compound & case & functional & remark & height of the valence-band maximum (VBM) above the Fermi energy [eV] & depth of the Fermi level below the CBM [eV] \\
\hline
GaAs (F-43m) with Sn on 6.25% of the As sites (1.4×10²¹ cm⁻³) & periodic array of neutral dopants, at the undoped r2SCAN lattice, no spin-orbit coupling & HSE06 on r2SCAN geometries & not checked against measurements & 0.291 & 1.386 \\